Computed values

Task: estimate the hybrid DFT (HSE06) result for a Mn$_{\mathrm{Al}}$ center in w-aluminum nitride (charge -1, spin 5/2, about C3v symmetry, nucleus: Al with 4 N at 1.89 Å, 4.99 Å from the atom with the most spin).
Answer: ²⁷Al C$_{Q}$ 0.63 MHz, spin density integrated over the atom's Voronoi cell 0.002 electrons, s-orbital spin population in the atom's PAW sphere 0.001 electrons and atomic p spin population ρ$_{p}$ (PAW sphere) 0.001 electrons

Q: What does hybrid DFT (HSE06) give for Hf on Al's site next to a vacancy of O in alpha-Al2O3 (R-3c) (charge -2, spin 1/2, about C1 symmetry, nucleus: Al with 3 O at 1.92 to 2.08 Å, 2.63 Å from the atom with the most spin)?
A: The ²⁷Al C$_{Q}$ is -12.8 MHz, the asymmetry parameter of the electric-field-gradient (EFG) tensor is 0.31, the spin density integrated over the atom's Voronoi cell is 0.158 electrons, the s-orbital spin population in the atom's PAW sphere is 0.031 electrons, the atomic p spin population ρ$_{p}$ (PAW sphere) is 0.025 electrons and the d-orbital spin population in the atom's PAW sphere is 0.010 electrons.